| Crystal | Space group | Method | Result |
|---|---|---|---|
| Mn4InGaC2 | P-6m2 | DFT-r2SCAN | 3d-projected local density of states at the Fermi level per eV per manganese atom 0.62; 5s-projected local density of states at the Fermi level per eV per indium atom 0.006; 5p-projected local density of states at the Fermi level per eV per indium atom 0.086; 4s-projected local density of states at the Fermi level per eV per gallium atom 0.005; 4p-projected local density of states at the Fermi level per eV per gallium atom 0.11; 2p-projected local density of states at the Fermi level per eV per carbon atom 0.023 |
| KRuF6 | R-3m, #166 | DFT-r2SCAN | ΔE to next CB (same spin) 0.00 eV; m*_DOS,h 49 m0; effective density of states in the valence band at 300 K 8.7e+21 per cm³; energy offset ΔE to the next same-spin valence band 0.00 eV |